{"compound": "a-SiO2 with 4.1 surface OH sites per nm²", "system": "band of the O-H stretch of hydrogen-bonded OH bonded to Si (the highest in wavenumber of 3 such; one mode per cell) at the reacting site after the step O-H* + SiMe2(NMe2)2 → O-SiMe(NMe2)2* + CH4, computational cell 1.5 nm² in area", "method": "r2SCAN+rVV10", "remark": "such values missed their lab check in r2SCAN+rVV10; one small patch, and a learned potential made the glass; the product may have lower forms; rough for a hydrogen-bonded group", "anharmonic frequency (Morse estimate) [cm-1]": 3220}